Computed values

According to r2SCAN, the (010) surface of Cd4ZnSe2Te3 (space group Imm2) (6.6 Å film) has an ionization potential (IP) of 5.48 eV.
At the HSEsol level, a KClF2(11-20) slab (space group R-3m) (d_slab = 13.0 Å) shows an ionization potential (IP) of 7.52 eV.
According to r²SCAN+rVV10, a two-dimensional structure of Bi2OS2 (space group C2/m) (number of layers: 2) has an ionization potential (IP) of 5.43 eV.
According to vdW-DF2, a TaNO(100) slab (space group I41md) (d_slab = 7.8 Å) has an ionization potential (IP) of 6.68 eV.
According to rev-vdW-DF2, a sheet of BaSeS (space group Cmcm) (2 layers) has an ionization potential (IP) of 4.75 eV.
According to PBE0@PBE, a K2RbCl3(010) slab (space group Immm) (d_slab = 9.5 Å) has an ionization potential (IP) of 7.54 eV.
According to rVV10, a sheet of CaPS3 (space group R-3) (1 layer) has an ionization potential (IP) of 6.94 eV.
At the r2SCAN level, lead-site indium in a sheet of Pb2CaO2Cl2 (1 out of 10) (remark: doubtful) shows an ionization potential (IP) of 5.43 eV.
At the HSE06 level, a Zn2PbCs2S4(010) slab (space group C2/m) (d_slab = 4.0 Å) shows an ionization potential (IP) of 4.93 eV.
At the HSE06 level, a fergusonite TaGdO4(110) slab (space group C2/c) (d_slab = 4.8 Å) shows an ionization potential (IP) of 6.04 eV.
At the PBEsol level, a H2PbAlO2F3(010) slab (space group P-1) (d_slab = 11.6 Å) shows an ionization potential (IP) of 6.81 eV.
At the PBEsol level, a NiTeO4(110) slab (space group Imma) (d_slab = 8.5 Å) (remark: not the ground state; doubtful: the cell isn't fully relaxed) shows an ionization potential (IP) of 5.66 eV.
At the PBEsol level, a double perovskite NbLa2LiO6(010) slab (d_slab = 8.6 Å) shows an ionization potential (IP) of 5.53 eV.
According to HSE03+SOC, an Al3GaN3As(11-20) slab (space group P3m1) (d_slab = 8.2 Å) has an ionization potential (IP) of 4.43 eV.
According to LDA+U, a two-dimensional structure of Mn2MgO8 (space group P-3m1) (layer number N = 1) has an ionization potential (IP) of 8.53 eV.
According to mBEEF, an ordered Sr0.8Ca0.2S(100) slab (space group I4/mmm) (d_slab = 8.4 Å) has an ionization potential (IP) of 4.60 eV.
At the HSE06 level, a NiBaO2(100) slab (space group Cmcm) (d_slab = 11.3 Å) shows an ionization potential (IP) of 4.21 eV.
At the BLYP level, a CaP4(010) slab (space group P21/c) (d_slab = 12.9 Å) shows an ionization potential (IP) of 4.15 eV.
At the HISS+SOC level, a Hg2MgSeTe2(010) slab (space group Cm) (d_slab = 6.8 Å) shows an ionization potential (IP) of 5.91 eV.
At the TPSS level, a PtRb2H6(110) slab (space group Fm-3m) (d_slab = 6.0 Å) shows an ionization potential (IP) of 5.51 eV.
According to HISS, a (001) film of AuBiO2 (about 12 Å thick (on the ordered crystal's own axes), with Sb for the outermost Bi) has an ionization potential (IP) of 6.06 eV.
According to vdW-DF3-opt1, the (100) surface of MgZn2O3 (space group Pmn21) (9.7 Å film) has an ionization potential (IP) of 5.81 eV.
According to TASK, an ordered Mg0.5Hg0.5Se(110) slab (space group I-42d) (d_slab = 6.4 Å) has an ionization potential (IP) of 5.94 eV.
At the PBEsol level, a Hg4CdSSe4(100) slab (space group I-4m2) (d_slab = 4.3 Å) shows an ionization potential (IP) of 5.41 eV.
At the vdW-DF level, a TiLu2O5(001) slab (space group Cmcm) (d_slab = 15.4 Å) shows an ionization potential (IP) of 4.43 eV.
According to WC, a thin (010)-oriented layer of WSrO4 (ca. 12 Å thick, in the ordered crystal's own setting, outermost O sites occupied by Se) has an ionization potential (IP) of 5.71 eV.
At the TM level, an Al4GaP4As(010) slab (space group Cm) (d_slab = 7.8 Å) shows an ionization potential (IP) of 5.66 eV.
At the r²SCAN+SOC level, a SnY4Te4(010) slab (space group C2/m) (d_slab = 4.3 Å) shows an ionization potential (IP) of 4.61 eV.
According to HSE06, the (100) surface of SrMoNiP2 (space group I-4m2) (3.9 Å film) has an ionization potential (IP) of 4.26 eV.
At the PBEsol level, a Zn2HgMgTe4(11-20) slab (space group P3m1) (d_slab = 6.6 Å) shows an ionization potential (IP) of 5.42 eV.
According to PBEsol+D3, a two-dimensional structure of gamma-InSe (space group R3m) (layer number N = 1) has an ionization potential (IP) of 6.02 eV.
At the HSEsol level, a TlKI2(11-20) slab (space group R-3m) (d_slab = 12.3 Å) shows an ionization potential (IP) of 5.72 eV.